At the hybrid DFT (HSE06) level, RbNaCdF6 in P312 (+1.5% shear strain between [11-20] and [0001]) (remark: doubtful: the cell isn't fully relaxed) shows a calculated bandgap energy of 0.00 eV.
At the HSE12s level, InB3N3P in R3m shows a calculated bandgap energy of 1.06 eV.